Computed values

1. HfZrO4 [Pc], C on O's site, on the O site with 2 Hf + 2 Zr neighbours at a mean 2.19 Å, net spin 1 μB at charge +3 and 0 μB at charge +2: DFT-HSE06 (remark: it has rearranged away from the named sites; such values missed their lab check) relaxation energy (charge +3, from the geometry of charge +2) 1.16 eV, Huang Rhys factor (charge +3, from the geometry of charge +2) 34, effective phonon energy (charge +3, along the +3/+2 configuration coordinate) 28 meV, relaxation energy (charge +2, from the geometry of charge +3) 1.09 eV, Huang Rhys factor (charge +2, from the geometry of charge +3) 34, effective phonon energy (charge +2, along the +3/+2 configuration coordinate) 27 meV
2. single-layer WS$_2$, one impact of a neutral 15 eV Ar atom, along the surface normal, aimed 0.1 Å off the outermost atom (S), line of flight 0.10 Å from S at the top and 1.73 Å from W 1.6 Å down from the top, substrate at 0 K: r2SCAN molecular dynamics (remark: not checked against measurements; one trajectory, not a mean) number of the slab's bonds left broken 0.00
3. beta-Ga$_2$O$_3$, Os incorporated on the Ga sublattice, charge +1, spin 1, on the Ga site with 6 O at a mean 2.00 Å, about Cs symmetry, nucleus: Os with 6 O at 1.96 to 2.06 Å, part of the defect and with the most spin: DFT-HSE06 net spin on the atom (in its Voronoi cell) 1.503 electrons, net s spin on the atom (in its PAW sphere) 0.076 electrons, net p spin on the atom (in its PAW sphere) 0.011 electrons, net d spin on the atom (in its PAW sphere) 1.510 electrons, net f spin on the atom (in its PAW sphere) -0.010 electrons
4. C interstitial near the interface of SiO$_2$ on the (0001) and (000-1) faces of 4H-SiC, model 3, interface 1, 4H-SiC(0001) (Si face) against a-SiO$_2$, site 4.9 Å into the SiO$_2$, nearest neighbours 1 O + 1 Si for charge +2 and 1 O + 2 Si for charge -1: DFT-HSE06 (remark: one site in one model; includes a wider rearrangement of the stack; this method missed its lab check; includes rebonding) vertical level above valence band of 4H-SiC (charge -1 to 0) 0.93 eV, relaxation energy after the vertical transition (charge -1 to 0) 1.72 eV, mass-weighted displacement ΔQ between the charge states (0/-1) 16.1 amu^½ Å
5. near-interface Si dangling bond with one Si–Si and two Si–O back bonds in a stack of SiO$_2$ on Si$_{0.75}$Ge$_{0.25}$(110) coherently strained to Si, 1.4 Å into the amorphous SiO2 from interface 1, total charge 0, reaction: Si-F + H2O → Si-OH + HF: RPBE (remark: one path at one site in one model; an end point may not be fully relaxed; more than one step, with one saddle converged; not checked against measurements) reverse barrier 0.93 eV
6. monoclinic ZrO$_2$, Ru incorporated on the Zr sublattice, defect charge -1, electron spin 1/2, point symmetry ~C1: DFT-HSE06 net spin on all the O atoms 0.12 electrons, net spin on all the Ru atoms 0.87 electrons, net spin on all the Zr atoms 0.01 electrons
7. elementary step AlH(CH$_3$)$_2$* → AlH(CH$_3$)* + CH$_3$* on RhAl(110) (Al/Rh termination) precovered with 11.9 F per nm², 1.01 nm² surface supercell: harmonic transition-state theory on RPBE//rev-vdW-DF2 (remark: the surface itself rearranges; an adsorbed state may be short-lived; it may split as it lands; the layer has a lower arrangement that the search missed; may include a further rebuilding of the surface; may be too fast, as any rise to the separated fragments isn't counted) log10 of the forward rate constant in s⁻¹ (200 °C) 11.3, log10 of the forward rate constant in s⁻¹ (300 °C) 11.6, log10 of the forward rate constant in s⁻¹ (400 °C) 11.8
8. SiC [P63mc], interstitial He at the threading edge (a-type) dislocation, 4H polytype, Burgers vector 1/3⟨11-20⟩, line along [0001], glide plane (1-100), lowest core structure found, one defect per 10.1 Å of line: DFT-r2SCAN (remark: this method missed its lab check in Si; may not be converged with the cell's size; a better reconstructed core would probably bind less) binding energy to the dislocation (positive if they attract, Fermi level 0.69 eV above the valence band) 1.54 eV, binding energy to the dislocation (positive if they attract, Fermi level 1.38 eV above the valence band) 1.56 eV
9. otherwise H-covered Si(110), reaction Ge2H6(g) → Ge2H5* + H* (dissociative adsorption) at two top atoms that face each other across a trough (bare Si and bare Si), 1.25 nm² cell: RPBE//r2SCAN+rVV10 (remark: r2SCAN+rVV10 missed its lab check on barriers; a barrierless path may exist) activation barrier (from the adsorbed state) 0.02 eV, transition-state energy (relative to the separated reactants) 0.26 eV, reverse barrier 2.21 eV, overall barrier (largest rise from any state to a later one) 0.26 eV
10. (0001)-oriented β-Si$_3$N$_4$ with 6.0 NH$_2$ and 6.0 NH surface species per nm², loss peak (mostly the N-H stretch of hydrogen-bonded NH2 bonded to Si; the lower in wavenumber of 2 such) in the infrared difference spectrum (after less before, reacting groups only, field normal to the surface, 20 cm-1 line width) of the step N-H* + N-Hf(NH2)3* → (N)2Hf(NH2)2* + NH3 (earlier: HfCl4 binds at N-H and loses Cl as HCl, then NH3 replaces the grafted group's Cl with NH2, releasing HCl (three times)), 1.5 nm² supercell: r2SCAN+rVV10 (remark: not checked against measurements; the product may have lower forms) infrared intensity lost (per cell, as that of one line of the same height) 100 km/mol
11. gaseous InCpMe, name: (cyclopentadienyl)(methyl)indium: binary-encounter-Bethe (BEB) theory on G0W0 levels//ωB97X-D3(BJ) (remark: not checked against measurements) electron energy at the peak of the ionization cross section 70 eV
12. gaseous Hf(NMe2)3(SMe)⁺, doublet, cation of: tris(dimethylamido)(methanethiolato)hafnium: ωB97X-D3(BJ) highest Hirshfeld spin population on one dimethylamido ligand 0.92, Hirshfeld spin population on the methanethiolato ligand 0.01
13. H loss from adsorbed cyclo[CH$_2$CH$_2$CH$_2$CH$_2$CH$_2$] to give adsorbed cyclo[CH$_2$CH$_2$CH$_2$CH$_2$CH] and adsorbed H on Sc/Si-terminated ScSi(010) (axes ordered c < a < b): r2SCAN+rVV10//rev-vdW-DF2 (remark: the same calculation in rev-vdW-DF2 missed its lab check) activation barrier from the adsorbed reactant 1.13 eV, energy of the transition state relative to the gas-phase reactant 0.52 eV
14. wz-Zn$_{0.67}$Mg$_{0.33}$O with In and compensating vacancies on 12.5% and 6.25% of the cation lattice sites, respectively, σ = 0, Zn$_{23}$Mg$_{16}$In$_6$O$_{48}$ SQS (one configuration), homogeneous P reversal, wurtzite → h-BN-like → inverted wurtzite: HSE06 on r2SCAN+rVV10 geometries (remark: not checked against measurements) switching barrier 18.0 meV per formula unit
15. Si$_4$O$_5$N$_2$-on-silicon system with (001) substrate orientation, Si atom (bonded to 2 O at 1.65 to 1.68 Å, 1 N at 1.79 Å and 1 Si at 2.43 Å; 2.1 Å from the defect's centre; 1.5 Å into the amorphous Si4O5N2 from the interface) at an O vacancy with added H (charge +1; 0.1 Å into the Si from the interface) in a stack: r2SCAN ΔSCF on HSE06 geometries (remark: atoms' shifts narrowly missed their lab check; one small model of the interface; the frozen core made Si's shifts 12% too large in test molecules; includes this model's interface dipole) core-level Si 2p binding-energy shift (relative to the mean line inside the Si without the defect) 3.64 eV
16. CH3C(CH)CH adsorbed on Al/Cu-terminated θ-CuAl2(101): optB88-vdW//rev-vdW-DF2 (remark: the same calculation in rev-vdW-DF2 missed its lab check; the surface itself rearranges) formation energy (against CH4(g) and H2(g)) 3.95 eV